Computed values

| Compound | Symmetry | Theory | Result |
|---|---|---|---|
| matlockite-type EuIF | - | r2SCAN+rVV10 | europium electric field gradient (V_zz) 7.83 ×10²¹ V/m²; (V_xx − V_yy)/V_zz at the Eu site 0.00; magnitude of C_Q(Eu) 171 MHz; highest Eu NQR frequency 51.3 MHz; iodine electric field gradient (V_zz) -4.63 ×10²¹ V/m²; (V_xx − V_yy)/V_zz at the I site 0.00 |
| Nb2AuC | R-3m | DFT (r2SCAN) | avg. Bader vol. (Nb) 13.0 Å3; avg. Bader vol. (Au) 22.9 Å3; avg. Bader vol. (C) 11.2 Å3 |
| ZrNiBC | P4/nmm | DFT (r2SCAN) | interband ε_2 at 0.5 eV 27; interband ε_2 at 0.75 eV 16; interband ε_2 at 1 eV 22; interband ε_2 at 1.25 eV 30; interband ε_2 at 1.5 eV 24; interband ε_2 at 2 eV 15 |
| Pd2AuIn2 | P4/mbm | DFT (r2SCAN) | palladium electric field gradient (V_zz) 2.74 ×10²¹ V/m²; (V_xx − V_yy)/V_zz at the Pd site 0.31; magnitude of C_Q(Pd) 43.8 MHz; highest Pd NQR frequency 12.9 MHz; indium electric field gradient (V_zz) 11.0 ×10²¹ V/m²; (V_xx − V_yy)/V_zz at the In site 0.77 |
| Lu2Mo2C3 | C2/m | DFT (r2SCAN) | C46 9.9 GPa |
| TiGeSe | P4/nmm | DFT (r2SCAN) | lightness in the CIE L*a*b* color space 77; CIELAB a* 0.00; CIE 1976 b* coordinate 0.00; CIE 1976 a,b chroma 0.00 |
| Sr2SnTe2S2 | P21/m | r2SCAN+rVV10 shifted to the HSE06 gap | theoretical offset of the absorption onset above the band gap 0.70 eV; direct absorption onset at α = 10 μm⁻¹ 2.16 eV; direct absorption coefficient at 589 nm 3.3 per μm; ideal PCE at 0.5 μm absorber thickness (direct transitions only) 15.4 % |
| Ba7Cl2F12 | P-6 | DFT (r2SCAN) | valence-band separation E_v1 − E_v2 0.00 eV |